DFT results

## Cu adatom (single) on Cu(100), top layer Cu_3Al in composition
RPBE results
remark: the same calculation in r2SCAN+rVV10 missed its lab check on metal adatoms; the added element's arrangement is assumed
adsorption energy from the free atom (negative if bound): -2.616 eV

## Ru adatom (single) on Ru(0001), top layer Ru_3Ge in composition
RPBE results
remark: the same calculation in r2SCAN+rVV10 missed its lab check on metal adatoms; the added element's arrangement is assumed
adsorption energy from the free atom (negative if bound): -4.425 eV